First-principles data

Se2 Si1 in #14, Sb dopant on a Se site (site 2 of 4), site fraction 1/16 by LDA → net spin moment of the cell 1 μB, largest spin moment on one atom 0.775 μB
ordered Pt₂Ge₀.₅Si₀.₅ in #123, Sn dopant on a Ge site, site fraction 1/4 by r2SCAN+SOC → density of states within about 0.4 eV of the Fermi level 0.274 states/eV per atom
Mg1 Sb2 Sr2 in #36, (010) slab, thickness t = 8.8 Å by PBEsol → surface energy 0.62 J/m²
La1 Mg4 Sr3 in #123 by vdW-DF-cx → density of states within about 0.4 eV of the Fermi level 0.922 states/eV per atom